Calculated properties

low-density a-InGaZnO$_4$ model with ρ = 5.24 g·cm⁻³, O atom (bonded to 2 Ga and 1 Zn; 2.97 Å from the defect) at an O vacancy (charge +2; the missing O was bonded to 2 Ga and 1 Zn; nearest metals Zn at 2.8 Å, Ga at 3.0 Å, Ga at 3.1 Å, Ga at 3.1 Å and Zn at 3.1 Å) by LAK on r2SCAN geometries (remark: such values missed their lab check; a learned potential made the glass; includes a lasting rearrangement of the glass) => quadrupole coupling C_Q of ¹⁷O 4.17 MHz